DFT results

Hf2ZnC (No. 194); PET-OMat-S (machine-learned potential); volume: 16.5 A^3/atom